Calculated properties

R3m InGaZnO$_4$ with 11.1% of the In atoms replaced by Sn (1.4×10²¹ cm⁻³), crystal with Ga and Zn in separate layers, periodic array of neutral dopants, at the undoped r2SCAN lattice, no spin-orbit coupling by HSE06 on r2SCAN geometries (remark: this method missed its lab check) → optical effective mass for E ∥ c (pure host, rigid bands, equal electron count) 0.534 m_e, Drude effective mass transverse to the c axis of the dopant-free host with the same number of electrons in rigid bands 0.424 m_e
CH$_3$CCHN(CH$_3$)CH$_3$(ads) on NiAl(110) with Al/Ni termination by optB88-vdW//rev-vdW-DF2 (remark: the same calculation in rev-vdW-DF2 missed its lab check) → formation energy relative to CH$_4$(g), NH$_3$(g) and H$_2$(g) 4.51 eV
rhombohedral indium gallium zinc oxide (R3m), Li$_{\mathrm{i}}$ center, ordered model, charge +1, no free-carrier scattering, 1e20 defects/cm³ by PBEsol (partly with r2SCAN force constants) + T-matrix and Boltzmann transport (remark: the same calculation in r2SCAN missed its lab check on dopants that give free carriers; the defect's scattering is probably a little low; the real, disordered material conducts heat much less well) → average phonon-defect scattering rate at 0.5 THz 0.013 ns⁻¹, average phonon-defect scattering rate at 1 THz 0.21 ns⁻¹, average phonon-defect scattering rate at 1.5 THz 1.3 ns⁻¹, average phonon-defect scattering rate at 2 THz 4.7 ns⁻¹, average phonon-defect scattering rate at 3 THz 52 ns⁻¹, average phonon-defect scattering rate at 4 THz 57 ns⁻¹
a-Si$_2$N$_2$O slab carrying 1.7 NH$_2$, 3.4 OH and 3.4 NH per nm² of surface, etch step (*NH)2(*O)SiF + HF(g) + NH3(g) → (*NH)(*O)SiF2 + *NH2 + NH3(g) (HF breaking the Si-N back bond, with NH3 as the proton's relay), at the Si that starts bonded to F at 1.59, O at 1.64, N at 1.69 and N at 1.71 Å, whose 1.71 Å bond breaks, 1.18 nm² cell by r2SCAN+rVV10 (remark: one patch of a glass that a learned potential made; one site of one small amorphous model; the surface is metastable, as it has a lower form) → barrier ZPE correction (referenced to the adsorbed initial state) 0.00 eV, ZPE(TS) − ZPE(separated reactants) 0.16 eV, ΔZPE for co-adsorption of both molecules prior to reaction 0.16 eV
Mg substituting for Al at the Σ5 (210)[001] symmetric tilt grain boundary in L12 Al$_3$Sc, 2.68 solute atoms per nm² by LAK + Landauer transport (remark: the same calculation in r2SCAN missed its lab check on pure metals' clean boundaries; may not be converged) → additional specific resistance due to the solute 0.26 fΩ m², specific resistance (resistance × area) 1.83 fΩ m², average electron reflection coefficient 51.2 %, Landauer–Büttiker conductance per unit area 0.2805 ×10¹⁵ S/m²
silicon, Re$_{\mathrm{i}}$ center, charge 0, spin 1/2, about D2 symmetry, nucleus: Si with 4 Si at 2.35 to 2.36 Å, 5.95 Å from the atom with the most spin, mean of 4 alike by PBEsol on HSE06 geometries (remark: not a gapped ground state in this method; sensitive to the k-mesh; the isotropic part lacks core polarization) → isotropic hyperfine constant a(²⁹Si) -12.0 MHz, ²⁹Si dipolar hyperfine coupling T (A∥ = a$_{iso}$ + 2T) -0.61 MHz
bismuth-doped HfO$_2$ in the polar Pca2_1 phase, Bi on 6.25% of cation sites with compensating V_O on 1.56% of O sites, stress-free, one quasi-random Hf30Bi2O63 cell by r2SCAN+rVV10 (remark: not checked against measurements) → ε$_∞$ (mean) 4.84
electron-impact dissociative attachment of ZnCl(OAc) gas forming Zn(OAc) and Cl⁻ by ωB97M-V//ωB97X-D3(BJ) (remark: not checked against measurements) → E$_{th}$ (thermochemical, 0 K) 0.88 eV
an isolated pair of neutral B and N atoms, lowest electronic state found, head-on collision, by centre-of-mass energy by scalar-relativistic MP2 (remark: not checked against measurements; less sure, as one determinant describes the pair poorly) → closest-approach distance at 1000 eV 0.1889 Å
cubic cobalt monosilicide (P2$_1$3) by RPBE on rescaled r2SCAN geometries (remark: not checked against measurements) → area-normalised bulk conductance in the ballistic limit ([111] direction, 300 K) 0.0771 ×10¹⁵ S/m²
3C-SiC (F-43m), Fe on C's site, charge +1, 1 unpaired electron, Fe relaxed off the site, like an interstitial beside a vacancy, no free-carrier scattering, 1e20 defects/cm³ by r2SCAN + T-matrix and Boltzmann transport (remark: this method missed its lab check on dopants that give free carriers; the defect's scattering is probably a little low; leaves out scattering by the defect's spin or reorientation; may not be converged in the phonon mesh) → lattice thermal conductivity at 300 K with defect scattering from force-constant changes only 204 W m-1 K-1
the gas-phase reaction SiH3Me + NH3 → SiH2Me(NH2) + H2 by PBE0-D3(BJ) (remark: not checked against measurements; the barrier from the reactants' complex may be much higher) → one-step activation enthalpy at 298 K relative to the separated reactants 153.6 kJ mol⁻¹, ΔS^‡ of the elementary step at 298 K and 1 bar, vs. separated reactants -132 J/(mol K)